First-principles data

FeCu2Al4(101) surface (I4/mmm, No. 139), 3.8 Å film
functional: r2SCAN meta-GGA
workfunction: 4.51 eV

Sc5HfN4, (100) film, about 13 Å thick (on the ordered crystal's own axes), with Bi for the outermost Sc
functional: OFR2
workfunction: 3.80 eV

MnSnSe4 (P2/m, No. 10), sheet, 3 layers
functional: rVV10
workfunction: 5.67 eV

Zr2VCo3 (P63/mmc), (10-10) surface, 8.7 Å film
functional: HSEsol
workfunction: 3.53 eV